Calculated properties

* rhombohedral Ga1 Ge1 O2 (space group R-3m): r2SCAN total magnetic moment per atom 0.00 μB per atom